Computed values

crystal	symmetry	system	functional	remark	result
Ba5Ge2Bi	Fmmm	Al replacing Ge (Al(Ge)), 1 in every 8 substituted	LDA	doubtful: it includes the strain energy of another functional's geometry	ΔE_sub 1.3 eV
Na2ZrCl6	R-3	sheet, 3 layers	rVV10	-	VBM depth below vacuum 8.1 eV